crystal, method, remark, result
fcc Au(100) on top of orthorhombic Mg2SiO4(100), r2SCAN+rVV10, this method failed a lab check: work of separation, work of separation 0.856 J m-2
fluorite-type PrH2(111) on top of orthorhombic AlGaN2(010) [wurtzite (10-10)], r2SCAN+rVV10, this method failed a lab check: work of separation, work of separation 1.67 J m-2
Ir(111) on a Bi2O3(−101) substrate, r2SCAN+rVV10, this method failed a lab check: a work of adhesion's change between two substrates, work of separation 1.15 J m-2; work of adhesion (capped at twice the metal surface energy) 1.15 J m-2; Young–Dupré contact angle 127 degrees
CuAu(101) on Mo2C(111) (ζ-Fe2N structure), r2SCAN+rVV10, -, work of separation 2.98 J m-2; work of adhesion (capped at twice the metal surface energy) 2.81 J m-2; Young–Dupré contact angle 0 degrees; vertical distance across the interface 1.40 Å
tetragonal SrO2(001) on top of β-TeO3(01-12), r2SCAN+rVV10, -, work of separation 0.777 J m-2; minimum distance across the interface d_min 2.41 Å; interface dipole potential step ΔV -3.06 eV
tetragonal Nb4O5(100) on top of cubic TaN(100), r2SCAN+rVV10, -, work of separation 3.26 J m-2; minimum distance across the interface d_min 2.07 Å; ΔΦ (film relative to the substrate) 0.531 eV
C2/c CaGa4O7(100) on Pm-3m CsCl(100), r2SCAN+rVV10, -, work of separation 0.831 J m-2; minimum distance across the interface d_min 2.25 Å; interface dipole potential step ΔV 1.61 eV
I4/m Ta4N5(001) on Fm-3m TiC(100), r2SCAN+rVV10, -, work of separation 4.29 J m-2; minimum distance across the interface d_min 2.10 Å; ΔΦ (film relative to the substrate) -1.79 eV